At the LDA level, Hf3Fe2Ni [I4/mmm] (I4/mmm order with 56% unlike pairs) (remark: doubtful: it includes the strain energy of another functional's geometry) shows a formation energy of -0.4 eV per atom.
At the r2SCAN level, Y2InGaC2O2 [P3m1] shows a formation energy of -1.5 eV per atom.
At the r2SCAN+rVV10 level, Ba2MnMoO6 [P4/mmm] shows a formation energy of -2.7 eV per atom.
According to r2SCAN, VMn2 [Fd-3m] has a formation energy of 0.2 eV per atom.
At the r2SCAN level, BaLaFeAsO6 [Cm] shows a formation energy of -2.4 eV per atom.
At the AM05 level, V3Re3Sb2 [R32] (remark: doubtful: it includes the strain energy of another functional's geometry) shows a formation energy of 0.1 eV per atom.
At the BEEF-vdW level, NbNiSi [Imm2] shows a formation energy of -0.6 eV per atom.
At the PET-OMat-S (machine-learned potential) level, Sc3Fe2Cu6Ni [R-3m] shows a formation energy of -0.2 eV per atom.
According to MACE-MPA-0 (machine-learned potential), Co4Fe [R-3m] has a formation energy of 0.0 eV per atom.
According to r2SCAN+D4, In2Al2BP5 [Cm] (remark: doubtful: it includes the strain energy of another functional's geometry) has a formation energy of -0.4 eV per atom.
At the r2SCAN level, Ba2SnSeS6 [Pmn21] shows a formation energy of -1.1 eV per atom.
At the rev-vdW-DF2 level, Hf2TiS6 [C2/m] shows a formation energy of -1.6 eV per atom.